Calculated properties

With HSE06, we obtain for a Be–vacancy defect pair (Be_C–Va_C) in cubic diamond (C) (charge -3, spin 1/2, about Cs symmetry, nucleus: C with 3 C at 1.49 to 1.52 Å, with the most spin, mean of 2 alike) a smallest-magnitude principal component of the carbon-13 HFC tensor of 171 MHz, a middle principal component of the carbon-13 HFC tensor (ordered by magnitude) of 172 MHz, a largest-magnitude principal value of the ¹³C hyperfine tensor of 283 MHz and a core-polarization contribution to the ¹³C isotropic hyperfine coupling constant of -40.9 MHz.
Calculations on a Mg–S defect pair (Mg_Si–S_C) in 4H-SiC (4H polytype, charge +1, spin 1/2, on the quasi-cubic site of C and the quasi-cubic site of Si, about C1 symmetry, nucleus: C with 3 Si at 1.81 to 1.84 Å and 1 Mg at 2.03 Å, 3.54 Å from the atom with the most spin) with HSE06 yield a smallest-magnitude principal component of the carbon-13 HFC tensor of -1.50 MHz, a middle principal component of the carbon-13 HFC tensor (ordered by magnitude) of -1.58 MHz, a largest-magnitude principal value of the ¹³C hyperfine tensor of 38.3 MHz and a core-polarization contribution to the ¹³C isotropic hyperfine coupling constant of -15.2 MHz.